DFT results

With LDA, we obtain for VWS3Se (space group P3m1, #156) a net magnetic moment μ of 0.08 μ_B/atom.
With SevenNet-l3i5 (machine-learned potential), we obtain for Pu2SOF2 (space group P-4m2, #115) (P-4m2 ordered phase, 100% dissimilar pairs) an atomic volume of 17.4 Å^3/atom.
Calculations on VSe (space group P63/mmc, #194) with r²SCAN (remark: not the ground state) yield a net magnetic moment μ of 1.50 μ_B/atom.
Calculations on NaYbF3 (space group Pm-3m, #221) with SevenNet-l3i5 (machine-learned potential) yield an atomic volume of 16.7 Å^3/atom.
Calculations on Sc2Zn2O5 (space group P-3m1, #164) with LDA yield a conduction-band effective mass of 0.47 m0.
Calculations on MnPt7 (space group I4/mmm, #139) (+1.5% strain applied along the [110] axis) with PET-OMat-S (machine-learned potential) yield an E_strained − E_unstrained of 1.869 meV/atom and a stress along the uniaxial loading direction (positive for tension) of 2.467 GPa.
Calculations on MgHg3Se2Te2 (space group Cmmm, #65) with LDA yield an atomic volume of 24.1 Å^3/atom.
Calculations on Ag2Ge4O9 (space group Pca21, #29) with PBEsol (remark: doubtful) yield a harmonic mean of the directional hole effective masses of 6.315 m0.
With optB86b-vdW, we obtain for PdAgZnIn (space group F-43m) a D(E) averaged from about 0.2 eV below to about 0.2 eV above EF of 0.286 states/eV per atom and an average band velocity magnitude at EF of 12.27 10⁵ m/s.
With mBEEF, we obtain for Nb2V3Mo (space group R-3m) (-1% biaxial strain in the (0001) plane) an atomic volume of 15.2 Å^3/atom.
Calculations on B2PSb (space group R3m, #160) with PET-OMAD-S (machine-learned potential) yield a GH of 92.04 GPa, a Hill-averaged Young's modulus of 222.8 GPa, an elastic constant C11 of 257.0 GPa, an elastic constant C12 of 67.80 GPa, an elastic constant C13 of 52.00 GPa and an elastic constant C33 of 296.7 GPa.
With r²SCAN, we obtain for Na3BrI2 (space group Imm2) a calculated lowest direct bandgap of 4.290 eV.